Formula, System, Method, Remark, ΔE‡ relative to the adsorbed reactants [eV], Barrier height measured from the separated reactants [eV], "Ea,rev (from adsorbed products) [eV]"
α-cristobalite SiO2(101) with a single-silanol surface concentration of 4.9 × 10¹⁴ cm⁻², "reaction O-H* + LaCp3 → O-La(C5H5)2* + CpH (first ligand exchange), 1.63 nm² cell", RPBE//r2SCAN+rVV10, r2SCAN+rVV10 missed its lab check on barriers, 0.73, 0.70, 0.59